Calculated properties

amorphous In-Ga-Zn oxide (In:Ga:Zn = 2:3:1), O atom (bonded to 3 In and 1 Zn; 3.32 Å from the defect) at an O vacancy holding one H (charge +1; as H on metal; the missing O was bonded to 3 In; nearest metals In at 2.0 Å, In at 2.1 Å, In at 2.4 Å, Ga at 3.1 Å and Zn at 3.3 Å) / HSE06 on r²SCAN geometries (remark: such values missed their lab check; a learned potential made the glass) / C_Q (e²qQ/h) of ¹⁷O: -2.46 MHz
amorphous gallium zinc oxide with an atomic Ga:Zn ratio of 5:1, O atom (bonded to 2 Ga and 2 Zn; 2.45 Å from the defect) at an O vacancy (charge +2; the missing O was bonded to 4 Ga; nearest metals Ga at 2.0 Å, Ga at 2.1 Å, Ga at 2.3 Å, Ga at 2.4 Å and Ga at 3.6 Å) / HSE06 on r²SCAN geometries (remark: such values missed their lab check; a learned potential made the glass; the sign means little, as η is near 1) / C_Q (e²qQ/h) of ¹⁷O: 3.86 MHz
amorphous Ga-Zn oxide (Ga:Zn = 1:5), O atom (bonded to 4 Zn; 2.80 Å from the defect) at an O vacancy with one H 2.4 Å away (charge -1; as H on metal; the missing O was bonded to 4 Zn; the metals nearest to the vacant site are Zn at 1.6 Å, Zn at 1.6 Å, Zn at 1.8 Å, Zn at 2.3 Å and Zn at 3.2 Å) / HSE06 on r²SCAN geometries (remark: such values missed their lab check; a learned potential made the glass; the structure isn't a minimum in HSE06; it may ionize in a larger cell; metals trap two of the electrons, and in HSE06 such forms are almost never as stable as charge +1) / C_Q (e²qQ/h) of ¹⁷O: -2.31 MHz
amorphous In2O3, O atom (bonded to 4 In; 3.39 Å from the defect) at an O vacancy with one H 2.6 Å away (charge -1; as H on metal; the missing O was bonded to 4 In; the metals nearest to the vacant site are In at 1.8 Å, In at 2.1 Å, In at 2.3 Å, In at 3.0 Å and In at 3.9 Å) / r2SCAN (remark: such values missed their lab check; a learned potential made the glass; it may ionize in a larger cell; metals trap two of the electrons, and in HSE06 such forms are almost never as stable as charge +1) / C_Q (e²qQ/h) of ¹⁷O: 2.60 MHz / quadrupolar asymmetry parameter ηQ: 0.38
amorphous gallium zinc oxide with an atomic Ga:Zn ratio of 1:1, O atom (bonded to 1 Ga and 3 Zn; to 4 Zn without the defect; 3.03 Å from the defect) at an O vacancy (charge +2; the missing O was bonded to 2 Ga and 1 Zn; nearest metals Zn at 2.5 Å, Ga at 2.9 Å, Ga at 2.9 Å, Zn at 2.9 Å and Ga at 3.1 Å) / LAK on r²SCAN geometries (remark: such values missed their lab check; a learned potential made the glass; includes a lasting rearrangement of the glass) / C_Q (e²qQ/h) of ¹⁷O: 3.23 MHz
a-In–Ga–Zn–O with cation ratio In:Ga:Zn = 4:1:1, O atom (bonded to 2 In and 1 Ga; 3.11 Å from the defect) (the lower in coupling of 2 such) at an O vacancy (charge +2; the missing O was bonded to 3 In; nearest metals In at 2.3 Å, In at 2.5 Å, In at 2.8 Å, In at 3.0 Å and In at 3.1 Å) / HSE06 on r²SCAN geometries (remark: such values missed their lab check; a learned potential made the glass) / C_Q (e²qQ/h) of ¹⁷O: 5.13 MHz
amorphous In-Ga-Zn oxide (In:Ga:Zn = 1:2:1), O atom (bonded to 1 In, 2 Ga and 1 Zn at 1.88 to 2.21 Å), defect-free, quenched sample 6 / LAK on r²SCAN geometries (remark: such values missed their lab check; a learned potential made the glass; the sign means little, as η is near 1) / C_Q (e²qQ/h) of ¹⁷O: -2.29 MHz
a-In–Ga–Zn–O with cation ratio In:Ga:Zn = 3:2:1, O atom (bonded to 3 In and 1 Zn; 3.63 Å from the defect) at an O vacancy (charge +2; the missing O was bonded to 3 In; nearest metals In at 2.0 Å, In at 2.3 Å, In at 2.4 Å, Ga at 3.1 Å and Ga at 3.4 Å) / LAK on r²SCAN geometries (remark: such values missed their lab check; a learned potential made the glass) / C_Q (e²qQ/h) of ¹⁷O: -3.11 MHz
amorphous In-Ga-Zn oxide (In:Ga:Zn = 2:1:3), O atom (bonded to 2 In, 1 Ga and 1 Zn; to 3 In and 1 Zn without the defect; 2.48 Å from the defect) at interstitial H (charge -1; as a hydroxyl; nearest metals Zn at 2.5 Å, In at 2.7 Å, Zn at 2.7 Å, Zn at 2.8 Å and In at 3.1 Å) / r2SCAN (remark: such values missed their lab check; a learned potential made the glass; metals trap two of the electrons, and in HSE06 such forms are almost never as stable as charge +1; includes a lasting rearrangement of the glass) / C_Q (e²qQ/h) of ¹⁷O: -1.66 MHz / quadrupolar asymmetry parameter ηQ: 0.54
amorphous gallium zinc oxide with an atomic Ga:Zn ratio of 2:1, O atom (bonded to 3 Ga; 2.97 Å from the defect) at an O vacancy (charge +2; the missing O was bonded to 3 Ga; nearest metals Ga at 2.1 Å, Ga at 2.1 Å, Ga at 2.6 Å, Ga at 2.8 Å and Zn at 2.9 Å) / HSE06 on r²SCAN geometries (remark: such values missed their lab check; a learned potential made the glass) / C_Q (e²qQ/h) of ¹⁷O: 6.03 MHz
amorphous In-Zn oxide (In:Zn = 5:1), O atom (bonded to 4 In at 2.14 to 2.35 Å), defect-free, quenched sample 7 / r²SCAN with semicore states (remark: such values missed their lab check; a learned potential made the glass) / C_Q (e²qQ/h) of ¹⁷O: 3.52 MHz
a-In–Ga–Zn–O with cation ratio In:Ga:Zn = 1:1:4, O atom (neighbours Ga at 1.87 Å (which has 4 O), Zn at 1.94 Å (4 O), In at 2.13 Å (5 O); 2.86 Å from the defect) at an O vacancy (charge +2; the missing O was bonded to 1 In and 2 Zn; nearest metals Zn at 1.9 Å, Zn at 2.2 Å, Zn at 2.6 Å, In at 3.0 Å and In at 3.4 Å) / r2SCAN (remark: such values missed their lab check; a learned potential made the glass) / C_Q (e²qQ/h) of ¹⁷O: 4.08 MHz / quadrupolar asymmetry parameter ηQ: 0.23